Calculated properties

r²SCAN+rVV10 run on BaAu2SiTe4 (I-42m) finished: density of states at the Fermi level = 0.054 per eV per atom
r²SCAN+rVV10 run on Pb1 Rb2 Se4 U1 (P2/m) finished: energy separation to the next valence band of the same spin = 0.29 eV